Computed values

| Compound | Space group | Case | Functional | E_form [eV atom⁻¹] |
|---|---|---|---|---|
| yttrium uranium nitride (Y5UN6) | C2/m | - | DFT (PBEsol) | -1.8 |
| ordered CuBSe1.5S0.5 | C2 | - | hybrid DFT (HSE06) | -0.3 |
| PdSi15C16 | Cm | - | DFT (r2SCAN) | -0.1 |
| FeRh4 | I4/m | - | DFT (r2SCAN) | -0.1 |
| antiperovskite GaCr3N | Pm-3m | without spin polarization | DFT (r2SCAN) | -0.1 |
| Li3AlGeO5 | Pna21 | - | r2SCAN+rVV10 | -2.5 |
| intermetallic Pd2PbBi | Cmc21 | - | DFT (r2SCAN) | -0.3 |
| barium molybdenum oxide (Ba3Mo2O9) | R-3c | - | r2SCAN+U | -2.7 |
| zirconium carbide (Zr3C2) | Fddd | - | DFT (r2SCAN) | -0.9 |
| titanium aluminum oxide (Ti3AlO) | Cmcm | - | DFT (r2SCAN) | -1.4 |
| ordered ZnSiSb1.9375As0.0625 | C2 | - | HSEsol | 0.0 |
| Ag8Mg3Ga4WF28 | P1 | - | DFT (r2SCAN) | -2.4 |
| LaRu3B2 | P6/mmm | - | DFT (PBEsol) | -0.4 |
| Ba3SeO6 | R-3 | - | r2SCAN+rVV10 | -2.3 |
| PdSi31B16P16 | C2 | - | DFT (r2SCAN) | -0.2 |
| HoMgNi | P-62m | - | DFT (PBEsol) | -0.3 |